DFT results

Within RPBE + transition-state theory with a kT/h prefactor, a regular Si-O bond near the interface of HfO2/nitrided SiO2 on Si(001) (1.4 Å into the amorphous SiO2 from interface 2, the first interface of SiO2 with HfO2, total charge 0, reaction: Si-O + H2O → Si-OH + H-O) (remark: one path at one site in one model; the reactants have a lower arrangement; not checked against measurements) is found to have a log₁₀ of the forward reaction rate (s⁻¹) including zero-point energy at 125 °C of -0.8 and a log₁₀ of the forward reaction rate (s⁻¹) including zero-point energy at 400 °C of 5.0.